{"formula": "tungsten dioxide (WO2)", "sg": "No. 88", "xc": "r2SCAN", "density [g/cm³]": 10.76, "mean nearest-neighbour (NN) spacing [angstrom]": 1.977, "unit-cell parameter c [angstrom]": 5.535, "average nearest-neighbor distance at the 6-coordinate W site [angstrom]": 2.023, "measured": "WO2 (P21/c): density = 11 g/cm³"}
{"formula": "B20-type manganese monogermanide", "case": "-1.5% [001] uniaxial strain", "xc": "PBEsol", "density [g/cm³]": 8.333, "mean nearest-neighbour (NN) spacing [angstrom]": 2.379, "minimum first-shell distance around Ge [angstrom]": 2.379, "maximum first-shell Ge–neighbour separation r_max [angstrom]": 2.903, "avg. transverse strain ε_T [%]": 0.337}
{"formula": "YAuGa", "sg": "C2/m", "xc": "r2SCAN", "density [g/cm³]": 9.540, "mean nearest-neighbour (NN) spacing [angstrom]": 2.728, "a [angstrom]": 10.46, "lattice parameter b [angstrom]": 4.455, "unit-cell parameter c [angstrom]": 7.140, "conventional-cell β [deg]": 131.9}
{"formula": "MnNi5Ga4", "sg": "P4/mmm", "xc": "PBEsol", "density [g/cm³]": 8.789, "mean nearest-neighbour (NN) spacing [angstrom]": 2.481, "a [angstrom]": 2.899, "unit-cell parameter c [angstrom]": 14.10, "average nearest-neighbor distance at the 8-coordinate Ga site [angstrom]": 2.489}